Computed values

At the HSE06 on r2SCAN geometries level, an O atom (neighbours Ga at 1.81 Å (which has 4 O), Ga at 1.84 Å (4 O), In at 2.21 Å (6 O); H at 2.24 Å; 2.24 Å from the defect) at an O vacancy holding two H (charge 0; as two H on metals; the missing O was bonded to 2 In and 1 Zn; nearest metals In at 2.0 Å, In at 2.1 Å, Zn at 2.2 Å, Ga at 2.9 Å and Zn at 3.3 Å) in amorphous InGaZnO4 generated with a cooling rate of 3 K/ps (remark: such values missed their lab check; a learned potential made the glass) shows a ¹⁷O quadrupole coupling C_Q (eQV_zz/h) of 5.38 MHz and an electric field gradient asymmetry parameter of 0.49.

At the HSE06-D3//r2SCAN+rVV10 level, HfCp2Me2 adsorbed on amorphous SiO2 with 4.1 Si-CH3 per nm² (molecular adsorbate, areal density 0.69 nm⁻²) (remark: not checked against measurements; one small patch, and a learned potential made the glass) shows an E_ads (negative for stable adsorption) of -0.74 eV.

At the r2SCAN+rVV10 level, a surface Ru atom (bonded to O and 9 Ru, and to Cl of the adsorbate; 1.1 Å below the adsorbate-free surface's top heavy atom; one of 2 alike) beside the adsorbed product of the step MoO2Cl2 → MoO2Cl* + Cl* on (0001) face of ruthenium with 25% of its hcp hollows filled by oxygen in a 2×2 superstructure (coverage 0.99 × 10¹⁴ cm⁻²) (remark: the product may have lower forms) shows an internuclear distance of the ruthenium-oxygen bond of 2.02 Å, a shortest Ru-Ru bond distance of 2.61 Å, a longest Ru–Ru bond length of 2.83 Å and a Ru(surface)-Cl(adsorbate) bond distance of 2.48 Å.

According to transition-state theory on ωB97M-V//r2SCAN+rVV10, the reaction O-H* + HfI4 → O-HfI3* + HI at a full inhibitor layer of trimethoxy(propyl)silane (bound by Si(nPr)(OMe)3 + H* → SiC5H13O2* + CH4O; 2.5 per nm²) on OH-terminated amorphous HfO2 (6.7 OH nm⁻²) (1.19 nm² surface unit cell, gas-phase pressure of 10 Pa) (remark: not checked against measurements; an unconfirmed saddle; one patch of a glass that a learned potential made; with estimated vibrations) has an Arrhenius activation energy of the surface reaction starting from the adsorbed state at 250 °C of 0.20 eV, a base-10 logarithm of the unimolecular rate constant from the adsorbed state in s⁻¹ at 250 °C of 10.3, a base-10 logarithm of the reverse rate coefficient in s⁻¹ at 250 °C of 3.6 and a base-10 logarithm of the reactive sticking coefficient, 250 °C of -2.2.